Computed values

SnZrS4 (I-4, tetragonal)
functional: DFT (PBEsol)
computed VBM–CBM gap: 1.36 eV

B4PAs2Sb (Pmm2)
functional: GFN1-xTB (tight binding)
remark: without LO-TO splitting
highest phonon wavenumber at q = 0 (without LO–TO splitting): 735 cm-1

B19 PtMo
functional: HSE12s
computed VBM–CBM gap: 0.00 eV

ZrHfCN (I4_1md, tetragonal)
functional: BLYP
DOS within ~0.2 eV of EF: 0.238 states/eV per atom

BeZnS2 (I-42d)
functional: DFT (r2SCAN)
min. optical phonon freq. at Γ (imag. as negative): 117.3 cm-1
lattice thermal conductivity at room temperature, averaged over x, y and z: 19.80 W m-1 K-1
lattice contribution to the thermal conductivity normal to the c axis at room temperature: 20.00 W m-1 K-1
κL along the c axis at room temperature: 19.41 W m-1 K-1
mean phonon thermal conductivity κph at room temperature, excluding phonon-isotope scattering: 20.89 W m-1 K-1

Cd2MgSbClI2 (Pm, monoclinic)
functional: DFT (r2SCAN)
min. optical phonon freq. at Γ (imag. as negative): 24.14 cm-1

Y2Ba2O5 (C2/m, monoclinic)
functional: MACE-MPA-0 (machine-learned potential)
remark: without LO-TO splitting
highest phonon wavenumber at q = 0 (without LO–TO splitting): 483 cm-1

Mg3La3Cu2AuZn3 (Imm2)
functional: DFT (r2SCAN)
V/N: 21.6 Å^3/atom

ordered Hf0.25Ti0.75RhAs (P-43m, cubic)
functional: SOGGA11
V/N: 17.5 Å^3/atom

MgCd2Te3 (Cmc21), -1.5% uniaxial strain along [001]
functional: MACE-MPA-0 (machine-learned potential)
V/N: 35.9 Å^3/atom

CuAsS (P-3m1, trigonal)
functional: DFT (r2SCAN)
cell parameter a: 3.758 Å
c: 9.428 Å
theoretical density: 4.911 g cm⁻³
average nearest-neighbor distance ⟨dNN⟩: 2.263 Å
minimum first-shell coordination distance d_min of S: 2.165 Å
first-shell S bond distance (max.): 2.260 Å
experiment: CuAsS (lautite, Pna21): density = 4.9 g/cm³ (measured)

VMoN (P4/nmm)
functional: DFT (r2SCAN)
room-temperature resistivity: 69.3 μΩ cm

PtSSe (C2/m, monoclinic)
functional: PET-OMat-S+D3(BJ) (machine-learned potential)
V/N: 20.4 Å^3/atom

BeLiAs (P6_3mc, hexagonal)
functional: MS-B86bl
electron effective mass m*: 0.40 m_0

AlTlCu2OSe3 (P1, triclinic)
functional: hybrid DFT (HSE06)
computed lowest direct bandgap: 0.632 eV

yttrium hypocarbide (Y2C) (Cmcm, orthorhombic)
functional: AM05
remark: doubtful: it includes the strain energy of another functional's geometry
relative energy vs. the R-3m polymorph: 89.52 meV/atom